DFT results

Within optB88-vdW//rev-vdW-DF2, dissociation of adsorbed Si(CH3)(CHCH2) into adsorbed SiCH3 and CH2CH on Al/Cu-terminated η2-CuAl(001) (axis setting b < c < a) (remark: the same calculation in rev-vdW-DF2 missed its lab check) is found to have an energy barrier for the surface reaction from the adsorbed initial state of 1.17 eV.
Within HSE06 on r2SCAN geometries, a Zn atom (bonded to 4 O; 2.43 Å from the defect) at interstitial H (charge +1; as a hydroxyl; nearest metals Zn at 2.4 Å, In at 2.5 Å, Zn at 2.7 Å, In at 2.7 Å and Ga at 3.0 Å) in amorphous phase of In-Ga-Zn-O with 2:1:3 cation stoichiometry (remark: such values missed their lab check; a learned potential made the glass; includes a lasting rearrangement of the glass) is found to have a ⁶⁷Zn C_Q of 23.3 MHz.
Within harmonic transition-state theory on rev-vdW-DF2, cyclo[C(O)CCH2CHCHCHCHCH](ads) + O(ads) → cyclo[C(O)CCH2CHCHCCHCH](ads) + OH(ads) on Rh(100) (remark: this method missed its lab check on barriers; a lower path, on which other bonds change too, may exist) is found to have a log10 of the forward rate constant in s⁻¹ at 200 °C, per site at unit coverages of -0.2, a log10 of the forward rate constant in s⁻¹ at 300 °C, per site at unit coverages of 2.1, a log10 of the forward rate constant in s⁻¹ at 400 °C, per site at unit coverages of 3.7 and a 300 °C reverse rate constant per site at unit coverages, log10(k/s⁻¹) of 0.6.
Within B3LYP-D4/C-PCM, the third transition state in the aqueous cleavage of the Si-N bond of Si(OSiH3)(NH2)2-NHSiH3 (a cluster model of silicon oxynitride) by HF with H3PO4 (3 further explicit waters, etchant at 1 mol/L, its parts already together, associative path; at this point: Si-O forms) is found to have a Si–N distance to the leaving group of 1.760 Å, a magnitude of the imaginary frequency ν‡ of 78 1/cm, a r(Si–O, forming) of 2.816 Å and an angle of the bond being formed to the leaving-group bond of 85 deg.
Within r2SCAN on r2SCAN+rVV10 geometries, an Al atom (bonded to O and 2 C, and to N of the surface) of intact adsorbed AlMe2(OiPr) on Si(100)-(2×1), with one NH2 and one H on each dimer, and every NH2 on the same side of the row (coverage 0.85 per nm²) is found to have a Q_Bader of Al (ground state) of 2.36 e, an Al Bader charge (core-hole state, incl. hole charge) of 2.55 e and an adsorbate Bader electron gain in the core-hole state (overstates charge transfer) of 0.18.
Within HSE06 on r2SCAN geometries, an O atom (of a hydroxyl; neighbours In at 2.19 Å (which has 6 O), In at 2.34 Å (6 O), In at 2.49 Å (6 O); H at 0.979 Å; 0.98 Å from the defect) at interstitial H (charge +1; as a hydroxyl; nearest metals In at 2.5 Å, In at 2.7 Å, In at 2.7 Å, In at 2.8 Å and In at 2.9 Å) in amorphous In-Ga-O with In:Ga = 2:1 (remark: such values missed their lab check; a learned potential made the glass) is found to have a C_Q (e²qQ/h) of ¹⁷O of -4.56 MHz and an electric-field-gradient (EFG) asymmetry η of 0.66.
Within DD-PBE0 on HSE06 geometries, Co replacing Al in aluminium nitride (charge -1, spin 3/2, about C3v symmetry, nucleus: Co with 4 N at 2.02 to 2.03 Å, part of the defect and with the most spin) (remark: not checked against measurements) is found to have an e²Qq/h (⁵⁹Co) of -6.32 MHz.
Within harmonic transition-state theory on RPBE//rev-vdW-DF2, the reaction SiCl* → Cl* + Si* on Si-terminated tetragonal WSi2(112) precovered with 12.1 O per nm² (1.24 nm² cell) (remark: the surface itself rearranges; the layer rearranges into a higher form than its reference, and a lower one may exist; the barrier may be far too high, as the path may not begin at the reactant's lowest pose; the saddle has no imaginary mode on a rigid slab; may include a further rebuilding of the surface; the products may have a lower form, or attract) is found to have a 300 °C reverse rate constant per site at unit coverages, log10(k/s⁻¹) of 6.3.